Relaxed structures from a DFT study of interstitial O near the interface of SiO2 on the polar faces of 4H-SiC

They can include metastable forms and reference structures, such as a clean host or a free molecule. Learned potentials proposed many of the starting structures, and made any amorphous part.

A periodic cell (C91H8O64Si120, charge -2), relaxed in r2SCAN:
283
Lattice="11.0972 0 0 -0.4268 11.089 0 -0.8096 0.6209 25.9901" pbc="T T T"
C 4.063 4.631 0.48
C 4.929 1.629 0.616
C 3.173 7.617 0.603
C 10.845 0.098 0.728
C 7.961 1.03 0.703
C 1.884 2.374 0.725
C 7.036 3.883 0.742
C 0.973 5.292 0.71
C 6.165 6.858 0.662
C 8.282 9.011 0.669
C 5.305 9.807 0.746
C 2.314 10.55 0.722
C 10.015 3.043 0.76
C 9.183 6.056 0.797
C 0.181 8.276 0.775
Si 3.622 2.893 1.217
Si 2.755 5.846 1.159
Si 7.037 10.307 1.242
Si 1.453 0.652 1.347
Si 6.599 2.168 1.322
Si 5.745 5.127 1.268
Si 7.856 7.312 1.338
Si 4.884 8.077 1.311
Si 1.892 8.809 1.321
Si 4.033 11.032 1.335
Si 0.607 3.568 1.37
Si 8.737 4.308 1.377
Si -0.225 6.574 1.424
Si 9.984 9.488 1.361
Si 9.63 1.353 1.475
C 3.619 2.895 3.125
C 2.752 5.837 3.1
C 7.042 10.297 3.146
C 1.459 0.658 3.213
C 6.599 2.145 3.194
C 0.617 3.599 3.238
C 8.736 4.349 3.241
C 5.733 5.112 3.152
C 7.877 7.311 3.214
C 4.886 8.059 3.182
C 1.9 8.794 3.198
C 10 9.511 3.236
C 4.034 11.024 3.199
C 9.603 1.377 3.302
C -0.222 6.561 3.271
Si 6.18 0.417 3.824
Si 3.175 1.169 3.82
Si 5.315 3.388 3.812
Si 2.341 4.119 3.813
Si 7.437 5.585 3.844
Si 4.453 6.331 3.808
Si 1.498 7.063 3.841
Si 6.593 8.566 3.822
Si 3.606 9.288 3.832
Si 0.212 1.885 3.906
Si 8.3 2.623 3.88
Si 10.446 4.832 3.886
Si 9.583 7.796 3.88
Si 0.622 10.021 3.863
Si 8.725 10.743 3.883
C 6.194 0.388 5.682
C 3.155 1.154 5.685
C 8.292 2.622 5.74
C 5.328 3.409 5.677
C 2.353 4.112 5.703
C 7.447 5.591 5.734
C 4.46 6.335 5.711
C 1.494 7.064 5.732
C 6.594 8.558 5.722
C 3.607 9.279 5.695
C 0.201 1.889 5.779
C 10.445 4.841 5.761
C 9.587 7.803 5.76
C 0.625 10.024 5.758
C 8.728 10.748 5.764
Si 5.732 5.1 6.349
Si 4.044 11.043 6.311
Si 1.493 0.667 6.388
Si 9.572 1.398 6.378
Si 6.519 2.115 6.36
Si 3.675 2.834 6.369
Si 0.658 3.619 6.372
Si 8.722 4.342 6.366
Si 2.769 5.824 6.368
Si -0.213 6.569 6.366
Si 7.865 7.32 6.36
Si 4.879 8.064 6.355
Si 1.92 8.795 6.373
Si 10.017 9.531 6.393
Si 7.012 10.279 6.379
C 4.01 10.886 8.133
C 6.66 2.146 8.216
C 3.57 2.943 8.239
C 8.73 4.363 8.25
C -0.21 6.579 8.247
C 7.865 7.335 8.241
C 1.501 0.675 8.295
C 9.59 1.386 8.257
C 0.642 3.625 8.257
C 5.73 5.098 8.25
C 2.764 5.851 8.274
C 4.896 8.048 8.258
C 1.899 8.794 8.27
C 10.013 9.538 8.282
C 7.009 10.289 8.287
Si 4.879 1.61 8.373
Si 10.037 3.107 8.842
Si 6.997 3.835 8.845
Si 9.164 6.112 8.822
Si 7.87 0.94 8.918
Si 1.939 2.42 8.928
Si 4.022 4.595 8.919
Si 1.065 5.34 8.901
Si 6.162 6.821 8.882
Si 3.191 7.574 8.901
Si 0.203 8.301 8.89
Si 8.291 9.057 8.901
Si 5.282 9.79 8.904
Si 2.37 10.517 8.901
Si -0.645 11.274 8.902
O 4.751 1.202 9.992
C 10.056 3.102 10.719
C 6.987 3.85 10.716
C 9.165 6.124 10.684
C 1.055 5.349 10.826
C 6.166 6.834 10.799
C 3.193 7.577 10.828
C 0.199 8.305 10.796
C 8.296 9.057 10.808
C 5.301 9.801 10.848
C 2.347 10.534 10.827
C -0.654 11.284 10.81
C 7.871 0.937 10.852
C 1.931 2.417 10.858
C 4.037 4.619 10.851
Si 8.736 4.359 11.119
C 4.898 1.705 11.316
Si 1.494 0.682 11.424
Si 5.771 5.095 11.411
Si -0.252 6.571 11.396
Si 7.883 7.308 11.391
Si 1.905 8.812 11.429
Si 10.018 9.553 11.399
Si 9.593 1.431 11.455
Si 0.613 3.626 11.459
Si 2.765 5.856 11.461
Si 4.9 8.071 11.471
Si 7.011 10.292 11.45
Si 6.665 2.201 11.58
Si 3.572 2.964 11.633
Si 4.023 10.993 11.587
C 8.743 4.341 12.854
C 1.49 0.684 13.3
C 5.821 5.085 13.316
C -0.281 6.544 13.31
C 7.905 7.28 13.3
C 1.879 8.797 13.32
C 10.021 9.567 13.282
C 0.569 3.635 13.433
C 2.78 5.864 13.386
C 4.917 8.051 13.436
C 7.022 10.283 13.355
C 9.595 1.459 13.455
C 6.658 2.189 13.51
C 4.012 10.937 13.521
C 3.571 2.951 13.585
Si 7.647 5.449 13.824
Si 8.384 2.894 13.946
Si 10.207 4.808 13.866
Si 4.549 6.302 13.95
Si 1.42 7.079 13.913
Si 9.6 7.824 13.858
Si 0.622 10.05 13.906
Si 8.733 10.785 13.945
Si 6.173 0.415 14.021
Si 3.17 1.144 14.024
Si 0.232 1.88 14.009
Si 5.361 3.426 14.036
Si 6.66 8.528 13.978
Si 2.236 4.212 14.095
Si 3.552 9.201 14.085
C 8.759 4.44 15.183
H 1.259 7.143 15.364
O 9.54 7.953 15.499
O 6.074 0.389 15.646
O 4.749 6.172 15.597
O 6.985 8.562 15.623
O 0.663 10.213 15.565
O 8.736 10.524 15.588
O 2.947 1.033 15.662
O 0.417 1.666 15.686
O 5.53 3.65 15.674
O 1.945 4.514 15.711
O 3.302 8.901 15.703
Si 8.483 9.01 16.142
Si 1.513 0.548 16.25
H 8.754 4.499 16.268
Si 5.161 4.939 16.571
H 10.392 1.76 17.086
Si 2.368 5.135 17.144
Si 6.217 0.743 17.188
O 2.403 6.749 17.188
Si 3.061 8.233 17.16
O 7.438 1.788 17.345
O 3.853 4.576 17.459
O 6.238 5.322 17.716
O 8.734 8.96 17.719
O 4.88 1.465 17.776
O 4.529 8.167 17.832
O 6.065 10.415 17.946
O 1.197 11.509 17.859
O 10.017 1.565 17.959
O 2.09 9.114 18.119
Si 8.602 2.165 18.396
O 1.47 4.562 18.366
O 8.698 3.787 18.544
O 8.93 6.491 18.728
Si 5.555 9.063 18.681
Si 8.372 7.999 18.959
Si 1.463 10.339 18.968
O 6.762 8.07 19.094
Si 4.548 2.217 19.173
O 2.982 2.589 19.313
Si 5.863 5.051 19.305
O 5.472 3.491 19.455
Si 8.686 5.085 19.511
Si 1.868 3.688 19.682
O 0.046 10.022 19.667
O 8.163 1.452 19.784
H 4.816 5.934 19.809
O 4.808 9.536 20.022
O 0.516 2.98 20.232
O 7.217 5.235 20.179
O 2.479 10.692 20.206
O 4.966 1.157 20.313
O 9.029 8.603 20.294
O 9.801 4.876 20.655
Si 4.035 10.767 20.703
Si 10.078 9.701 20.836
O 2.425 4.644 20.896
Si 8.658 1.174 21.29
Si -0.528 3.608 21.317
O 9.251 11.001 21.328
O 9.496 2.492 21.737
O 1.036 6.7 21.741
O -0.239 9.029 22.083
O 7.334 0.933 22.203
Si 1.643 5.258 22.186
O 4.503 10.672 22.248
O 0.401 4.228 22.512
Si 0.185 7.635 22.759
Si 5.616 11.529 23.08
O 9.953 6.793 23.188
O 2.527 5.536 23.504
O 5.224 1.591 23.822
O 1.14 7.907 24.036
O 8.841 4.45 24.071
O 4.072 3.699 24.184
O 3.934 8.172 24.239
O 6.672 8.247 24.231
O 2.623 1.565 24.327
O 9.775 2.027 24.293
O 5.08 5.984 24.276
O 2.377 10.101 24.298
O 8.705 10.371 24.292
O 6.164 10.652 24.3
O -0.003 11.228 24.296
Si 9.583 5.87 24.462
Si 3.677 5.178 24.601
Si 4.061 2.208 24.738
Si 5.324 7.507 24.795
Si 2.444 8.552 24.755
Si 7.321 9.659 24.817
Si 1.495 11.306 24.88
Si 9.632 11.616 24.866
Si 8.806 3.114 25.03
O 7.455 2.132 25.29
O -0.097 5.671 25.264
O 8.53 6.75 25.331
H 0.989 3.014 25.621
H 6.269 4.496 25.639
H 4.46 10.434 25.645
H -0.657 8.847 25.671

A periodic cell (C91H8O64Si120, charge -2), relaxed in r2SCAN:
283
Lattice="11.0972 0 0 -0.4268 11.089 0 -0.8096 0.6209 25.9901" pbc="T T T"
C 4.066 4.636 0.481
C 4.933 1.634 0.617
C 3.176 7.623 0.607
C 10.851 0.102 0.725
C 7.965 1.036 0.7
C 1.887 2.379 0.725
C 7.039 3.889 0.741
C 0.977 5.298 0.71
C 6.167 6.865 0.666
C 8.286 9.017 0.67
C 5.308 9.812 0.75
C 2.319 10.555 0.725
C 10.019 3.048 0.756
C 9.188 6.064 0.792
C 0.188 8.283 0.78
Si 3.624 2.896 1.218
Si 2.759 5.851 1.162
Si 7.041 10.313 1.242
Si 1.457 0.657 1.348
Si 6.603 2.173 1.32
Si 5.748 5.133 1.27
Si 7.86 7.318 1.338
Si 4.886 8.085 1.318
Si 1.899 8.816 1.33
Si 4.037 11.037 1.338
Si 0.611 3.574 1.369
Si 8.742 4.316 1.369
Si -0.22 6.581 1.424
Si 9.989 9.493 1.361
Si 9.636 1.356 1.469
C 3.621 2.898 3.126
C 2.756 5.843 3.104
C 7.046 10.303 3.147
C 1.464 0.662 3.214
C 6.604 2.15 3.193
C 0.622 3.605 3.237
C 8.743 4.36 3.231
C 5.736 5.118 3.152
C 7.881 7.317 3.215
C 4.886 8.069 3.192
C 1.909 8.803 3.209
C 10.004 9.517 3.238
C 4.037 11.031 3.203
C 9.612 1.379 3.294
C -0.215 6.569 3.272
Si 6.181 0.42 3.825
Si 3.179 1.172 3.826
Si 5.316 3.393 3.808
Si 2.345 4.123 3.816
Si 7.441 5.59 3.842
Si 4.456 6.338 3.812
Si 1.504 7.07 3.845
Si 6.597 8.571 3.825
Si 0.217 1.889 3.904
Si 8.315 2.632 3.859
Si 10.452 4.84 3.883
Si 9.587 7.802 3.881
Si 3.612 9.304 3.855
Si 0.625 10.026 3.867
Si 8.728 10.748 3.882
C 6.2 0.397 5.684
C 3.149 1.157 5.691
C 8.322 2.635 5.709
C 5.33 3.407 5.673
C 2.358 4.115 5.707
C 7.448 5.593 5.733
C 4.462 6.343 5.714
C 1.501 7.072 5.737
C 6.597 8.562 5.724
C 3.617 9.31 5.728
C 0.206 1.893 5.777
C 10.452 4.849 5.758
C 9.588 7.806 5.761
C 0.625 10.027 5.761
C 8.73 10.753 5.764
Si 6.57 2.132 6.303
Si 5.731 5.101 6.348
Si 1.491 0.668 6.39
Si 9.581 1.403 6.374
Si 3.675 2.829 6.375
Si 0.66 3.623 6.371
Si 8.732 4.35 6.361
Si 2.772 5.827 6.371
Si -0.208 6.576 6.367
Si 7.866 7.323 6.361
Si 4.881 8.075 6.362
Si 1.925 8.806 6.38
Si 10.016 9.533 6.395
Si 7.013 10.283 6.381
Si 4.055 11.099 6.371
C 6.719 2.162 8.117
C 3.559 2.929 8.248
C 8.735 4.368 8.245
C 5.725 5.094 8.249
C -0.209 6.581 8.248
C 7.862 7.333 8.242
C 4.015 10.944 8.237
C 1.493 0.671 8.297
C 9.595 1.386 8.253
C 0.639 3.625 8.256
C 2.764 5.848 8.277
C 4.893 8.057 8.265
C 1.901 8.799 8.276
C 10.009 9.536 8.284
C 7.006 10.289 8.289
Si 4.926 1.655 8.371
Si 10.034 3.107 8.841
Si 7.003 3.829 8.832
Si 9.164 6.111 8.823
Si 7.87 0.948 8.903
Si 1.926 2.415 8.927
Si 4.018 4.585 8.921
Si 1.062 5.338 8.902
Si 6.158 6.818 8.884
Si 3.19 7.572 8.905
Si 0.199 8.301 8.892
Si 8.287 9.055 8.902
Si 5.285 9.793 8.924
Si 2.356 10.52 8.915
Si -0.652 11.271 8.902
O 5.348 1.735 9.991
C 10.043 3.097 10.719
C 6.977 3.831 10.715
C 9.155 6.112 10.685
C 1.048 5.341 10.827
C 6.158 6.822 10.799
C 3.188 7.563 10.83
C 0.187 8.294 10.797
C 8.287 9.047 10.809
C 2.324 10.52 10.828
C -0.667 11.276 10.812
C 7.869 0.932 10.852
C 1.901 2.409 10.857
C 4.034 4.591 10.852
C 5.296 9.795 10.853
Si 8.719 4.345 11.125
C 4.832 1.632 11.314
Si 1.474 0.675 11.428
Si 5.767 5.076 11.408
Si -0.263 6.559 11.397
Si 7.875 7.298 11.392
Si 1.89 8.794 11.427
Si 10.008 9.545 11.401
Si 9.582 1.426 11.46
Si 0.595 3.621 11.46
Si 2.761 5.837 11.462
Si 4.896 8.059 11.469
Si 7.01 10.29 11.452
Si 6.613 2.162 11.559
Si 3.545 2.932 11.625
Si 3.989 10.938 11.607
C 8.739 4.333 12.859
C 1.48 0.676 13.304
C 5.816 5.074 13.313
C -0.286 6.538 13.31
C 7.899 7.271 13.301
C 1.874 8.792 13.318
C 10.014 9.559 13.284
C 0.563 3.629 13.435
C 2.776 5.855 13.385
C 4.912 8.046 13.434
C 7.019 10.278 13.357
C 9.593 1.453 13.459
C 6.669 2.182 13.521
C 4.008 10.944 13.516
C 3.563 2.936 13.578
Si 7.642 5.44 13.826
Si 10.201 4.803 13.871
Si 4.546 6.292 13.947
Si 1.415 7.071 13.912
Si 9.594 7.816 13.86
Si 0.614 10.042 13.908
Si 8.729 10.78 13.948
Si 6.178 0.418 14.024
Si 3.158 1.141 14.027
Si 0.224 1.875 14.012
Si 8.38 2.886 13.951
Si 5.361 3.411 14.032
Si 6.657 8.523 13.978
Si 2.231 4.203 14.092
Si 3.547 9.195 14.083
C 8.759 4.439 15.187
H 1.256 7.138 15.362
O 9.535 7.946 15.501
O 4.748 6.169 15.594
O 6.98 8.557 15.623
O 0.657 10.205 15.567
O 8.732 10.518 15.59
O 5.629 11.455 15.648
O 2.943 1.021 15.664
O 0.414 1.661 15.689
O 5.512 3.642 15.672
O 1.946 4.506 15.71
O 3.301 8.905 15.701
Si 8.478 9.004 16.143
Si 1.507 0.54 16.253
H 8.756 4.502 16.273
Si 5.157 4.935 16.568
H 10.386 1.754 17.084
Si 2.366 5.134 17.142
Si 6.211 0.733 17.187
O 2.4 6.749 17.18
Si 3.061 8.232 17.158
O 7.431 1.78 17.34
O 3.851 4.58 17.462
O 6.237 5.315 17.711
O 8.728 8.954 17.721
O 4.874 1.454 17.776
O 4.529 8.163 17.828
O 1.193 11.505 17.861
O 10.009 1.555 17.956
O 6.065 10.409 17.951
O 2.093 9.113 18.118
Si 8.595 2.159 18.391
O 1.468 4.564 18.365
O 8.695 3.78 18.539
O 8.927 6.485 18.726
Si 5.552 9.057 18.683
Si 8.368 7.993 18.96
Si 1.461 10.334 18.969
O 6.758 8.064 19.099
Si 4.545 2.211 19.171
O 2.98 2.588 19.31
Si 5.861 5.043 19.299
O 5.472 3.483 19.448
Si 8.683 5.079 19.506
Si 1.867 3.688 19.68
O 0.043 10.013 19.663
O 8.157 1.449 19.781
H 4.814 5.926 19.804
O 4.799 9.528 20.021
O 0.516 2.979 20.23
O 7.214 5.227 20.175
O 2.474 10.688 20.209
O 4.96 1.152 20.313
O 9.028 8.595 20.295
O 9.798 4.872 20.651
Si 4.031 10.762 20.704
Si 10.076 9.696 20.834
O 2.426 4.642 20.895
Si 8.656 1.171 21.286
Si -0.529 3.606 21.314
O 9.248 10.997 21.322
O 9.496 2.488 21.733
O 1.043 6.702 21.741
O -0.236 9.03 22.082
O 7.333 0.931 22.201
Si 1.644 5.257 22.185
O 4.504 10.668 22.248
O 0.4 4.229 22.508
Si 0.191 7.638 22.758
Si 5.616 11.529 23.079
O 9.96 6.795 23.185
O 2.528 5.533 23.504
O 5.223 1.59 23.82
O 1.145 7.912 24.036
O 8.844 4.457 24.071
O 4.08 3.703 24.187
O 3.936 8.178 24.241
O 6.674 8.251 24.234
O 2.624 1.571 24.329
O 9.778 2.031 24.291
O 5.08 5.99 24.278
O 2.381 10.107 24.301
O 8.707 10.376 24.291
O 6.166 10.655 24.301
O 0.001 11.232 24.296
Si 9.589 5.876 24.461
Si 3.679 5.181 24.602
Si 4.064 2.212 24.739
Si 5.325 7.514 24.798
Si 2.446 8.558 24.759
Si 7.324 9.664 24.818
Si 1.498 11.312 24.882
Si 9.636 11.62 24.864
Si 8.81 3.119 25.027
O 7.457 2.139 25.287
O -0.092 5.676 25.264
O 8.54 6.764 25.328
H 0.992 3.018 25.62
H 6.268 4.501 25.637
H 4.461 10.437 25.649
H -0.643 8.856 25.676

A periodic cell (C91H8O64Si120), relaxed in HSE06:
283
Lattice="11.0972 0 0 -0.4268 11.089 0 -0.8096 0.6209 25.9901" pbc="T T T"
C 4.06 4.635 0.494
C 4.932 1.633 0.634
C 3.17 7.625 0.615
C 7.965 1.041 0.717
C 1.884 2.379 0.745
C 0.969 5.298 0.713
C 6.159 6.862 0.688
C 8.276 9.025 0.694
C 2.317 10.558 0.745
C 10.85 0.107 0.756
C 10.011 3.048 0.78
C 7.033 3.889 0.763
C 9.184 6.065 0.797
C 0.181 8.285 0.796
C 5.307 9.813 0.767
Si 3.625 2.897 1.216
Si 2.752 5.855 1.155
Si 6.599 2.173 1.33
Si 5.738 5.13 1.278
Si 7.855 7.318 1.342
Si 4.879 8.082 1.318
Si 1.893 8.816 1.33
Si 7.037 10.321 1.257
Si 4.035 11.039 1.341
Si 1.457 0.658 1.365
Si 0.602 3.575 1.37
Si 8.737 4.318 1.379
Si -0.226 6.581 1.43
Si 9.982 9.495 1.371
Si 9.634 1.359 1.486
C 3.617 2.9 3.137
C 2.75 5.849 3.1
C 1.465 0.664 3.24
C 6.6 2.148 3.211
C 0.611 3.605 3.241
C 8.736 4.359 3.248
C 5.731 5.114 3.174
C 7.877 7.316 3.225
C 4.882 8.066 3.199
C 1.902 8.802 3.215
C 7.04 10.306 3.174
C 4.037 11.029 3.216
C 9.607 1.382 3.318
C -0.222 6.569 3.282
C 10.001 9.517 3.252
Si 6.177 0.422 3.827
Si 3.182 1.172 3.818
Si 5.315 3.389 3.804
Si 2.329 4.136 3.778
Si 7.438 5.592 3.844
Si 4.449 6.337 3.807
Si 1.497 7.072 3.839
Si 6.593 8.568 3.824
Si 3.606 9.294 3.833
Si 0.214 1.893 3.907
Si 8.31 2.633 3.861
Si 10.444 4.842 3.882
Si 9.582 7.801 3.882
Si 0.62 10.024 3.869
Si 8.728 10.747 3.889
C 6.178 0.409 5.712
C 3.184 1.167 5.708
C 8.321 2.634 5.732
C 5.319 3.382 5.693
C 2.318 4.151 5.665
C 7.442 5.592 5.738
C 4.456 6.336 5.715
C 1.493 7.075 5.737
C 6.592 8.562 5.726
C 3.606 9.278 5.717
C 0.208 1.895 5.784
C 10.441 4.849 5.762
C 9.586 7.806 5.765
C 0.625 10.03 5.766
C 8.727 10.752 5.771
Si 6.615 2.141 6.296
Si 3.581 2.924 6.263
Si 5.73 5.102 6.349
Si 4.035 10.994 6.304
Si 1.492 0.669 6.392
Si 9.587 1.393 6.377
Si 0.641 3.631 6.367
Si 8.729 4.359 6.365
Si 2.761 5.843 6.368
Si -0.214 6.577 6.366
Si 7.866 7.324 6.358
Si 4.887 8.059 6.359
Si 1.91 8.796 6.38
Si 10.015 9.53 6.394
Si 7.018 10.275 6.384
C 3.571 2.93 8.098
C 6.616 2.125 8.165
C 8.729 4.349 8.248
C 5.727 5.098 8.242
C -0.209 6.581 8.243
C 7.863 7.329 8.235
C 4.042 10.985 8.182
C 1.497 0.673 8.291
C 9.582 1.389 8.254
C 0.652 3.627 8.251
C 2.764 5.836 8.272
C 4.891 8.06 8.26
C 1.918 8.8 8.276
C 10.018 9.537 8.279
C 7.018 10.279 8.283
Si 4.867 1.666 8.523
Si 10.049 3.104 8.847
Si 6.987 3.837 8.835
Si 9.164 6.108 8.824
Si 7.872 0.919 8.908
Si 1.945 2.41 8.911
Si 4.03 4.577 8.902
Si 1.058 5.344 8.908
Si 6.165 6.821 8.889
Si 3.193 7.559 8.913
Si 0.207 8.302 8.898
Si 8.302 9.044 8.902
Si 5.309 9.788 8.911
Si 2.358 10.532 8.91
Si -0.65 11.269 8.908
O 4.54 1.931 10.051
C 10.063 3.09 10.711
C 6.977 3.811 10.699
C 9.164 6.11 10.674
C 7.88 0.926 10.836
C 4.034 4.578 10.844
C 1.056 5.34 10.819
C 6.168 6.814 10.788
C 3.198 7.557 10.823
C 0.203 8.296 10.788
C 8.3 9.043 10.797
C 5.306 9.785 10.833
C 2.364 10.531 10.814
C -0.648 11.274 10.802
C 1.94 2.419 10.851
Si 8.734 4.34 11.103
Si 1.498 0.682 11.417
C 4.902 1.633 11.364
Si 5.767 5.071 11.4
Si -0.252 6.559 11.395
Si 7.885 7.292 11.387
Si 1.908 8.797 11.423
Si 10.022 9.542 11.395
Si 7.023 10.278 11.445
Si 9.603 1.422 11.458
Si 0.615 3.62 11.465
Si 2.767 5.832 11.465
Si 4.904 8.047 11.468
Si 6.676 2.168 11.605
Si 4.025 10.929 11.634
Si 3.576 2.931 11.691
C 8.74 4.323 12.83
C 1.496 0.679 13.282
C 5.82 5.068 13.29
C -0.281 6.533 13.294
C 7.905 7.263 13.281
C 1.884 8.794 13.302
C 10.023 9.555 13.264
C 7.025 10.273 13.338
C 9.597 1.447 13.439
C 0.564 3.628 13.421
C 2.779 5.856 13.375
C 4.92 8.043 13.415
C 6.666 2.175 13.514
C 4.021 10.936 13.524
C 3.552 2.959 13.625
Si 10.202 4.798 13.846
Si 7.647 5.431 13.801
Si 9.599 7.812 13.846
Si 8.39 2.885 13.937
Si 4.552 6.288 13.936
Si 1.421 7.074 13.902
Si 0.623 10.044 13.892
Si 8.738 10.768 13.935
Si 6.188 0.405 14.037
Si 3.163 1.143 14.036
Si 0.234 1.872 14.001
Si 5.361 3.421 14.044
Si 6.667 8.514 13.962
Si 2.219 4.217 14.113
Si 3.554 9.186 14.087
C 8.757 4.432 15.151
H 1.259 7.15 15.35
O 9.539 7.937 15.477
O 0.653 10.206 15.538
O 6.081 0.382 15.648
O 4.769 6.166 15.569
O 6.99 8.548 15.592
O 8.737 10.5 15.565
O 2.939 1 15.657
O 0.421 1.653 15.662
O 5.56 3.662 15.663
O 1.891 4.542 15.705
O 3.302 8.891 15.689
Si 8.484 8.99 16.129
Si 1.501 0.529 16.246
H 8.754 4.492 16.235
Si 5.16 4.941 16.565
H 10.399 1.804 17.097
Si 2.353 5.145 17.139
Si 6.222 0.737 17.198
O 2.405 6.756 17.16
Si 3.058 8.238 17.161
O 7.451 1.767 17.345
O 3.835 4.566 17.407
O 6.216 5.329 17.716
O 8.726 8.931 17.7
O 4.887 1.468 17.769
O 4.521 8.183 17.83
O 1.179 11.49 17.847
O 6.059 10.408 17.944
O 10.023 1.585 17.958
O 2.076 9.112 18.101
Si 8.604 2.169 18.398
O 1.476 4.581 18.372
O 8.681 3.791 18.524
O 8.922 6.481 18.734
Si 5.553 9.063 18.69
Si 8.366 7.987 18.956
Si 1.456 10.329 18.966
O 6.759 8.07 19.09
Si 4.54 2.217 19.165
O 2.977 2.595 19.294
Si 5.85 5.05 19.307
O 5.456 3.494 19.442
Si 8.673 5.075 19.509
Si 1.872 3.694 19.68
O 0.047 10.018 19.674
O 8.178 1.463 19.79
H 4.801 5.932 19.811
O 4.813 9.536 20.03
O 0.522 2.988 20.225
O 7.205 5.226 20.174
O 2.482 10.68 20.191
O 4.951 1.157 20.302
O 9.03 8.6 20.278
O 9.78 4.848 20.655
Si 4.032 10.768 20.696
Si 10.074 9.691 20.833
O 2.432 4.641 20.898
Si 8.667 1.168 21.291
Si -0.525 3.598 21.312
O 9.239 10.982 21.331
O 9.524 2.467 21.753
O 1.048 6.696 21.756
O -0.248 9.015 22.082
O 7.339 0.936 22.206
Si 1.646 5.248 22.184
O 4.501 10.686 22.244
O 0.402 4.226 22.504
Si 0.191 7.632 22.76
Si 5.62 11.532 23.07
O 9.967 6.789 23.208
O 2.526 5.514 23.513
O 5.231 1.584 23.839
O 1.143 7.916 24.042
O 8.828 4.459 24.108
O 4.101 3.703 24.216
O 9.765 2.032 24.325
O 5.077 5.993 24.305
O 3.934 8.183 24.265
O 6.675 8.25 24.276
O 2.378 10.113 24.325
O 8.709 10.377 24.337
O 6.165 10.656 24.3
O -0.002 11.246 24.329
O 2.627 1.578 24.357
Si 9.586 5.874 24.475
Si 3.679 5.179 24.602
Si 4.073 2.209 24.743
Si 5.319 7.516 24.813
Si 2.44 8.562 24.759
Si 7.315 9.672 24.832
Si 1.498 11.319 24.894
Si 9.632 11.625 24.887
Si 8.798 3.119 25.049
O 7.453 2.135 25.333
O -0.103 5.667 25.293
O 8.549 6.762 25.356
H 0.99 3.007 25.641
H 6.258 4.502 25.659
H -0.654 8.86 25.692
H 4.471 10.441 25.665
